First-principles data

HfO$_2$/SiO$_2$/Si$_{0.75}$Ge$_{0.25}$(001) (channel strained to Si), added Sb atom (bonded to 1 O at 2.02 Å, 1 Si at 2.56 Å and 1 Ge at 2.58 Å; 0.3 Å into the Si0.75Ge0.25 from the Si0.75Ge0.25/SiO2 interface at the channel's upper face) at a Si dangling bond (backed by one Ge, one O and one Si) with Sb in place of the Si (charge 0; 0.3 Å into the Si0.75Ge0.25 from the Si0.75Ge0.25/SiO2 interface at the channel's upper face) in a stack | HSE06 ΔSCF (remark: atoms' shifts narrowly missed their lab check; one small model of the interface; the alloy is an ordered stand-in) | difference of the Sb 3d binding energy from that of gaseous SbH3 (the solid's counted from the valence band maximum of Si0.75Ge0.25, and the gas's from the vacuum level): -7.14 eV